Crystal; Space group; Method; Result
SrHF; Pnma; optB86b-vdW; energy of formation -2.35 eV/atom
SrPdAsP; Amm2; r2SCAN+rVV10; volume 22.7 Å³/atom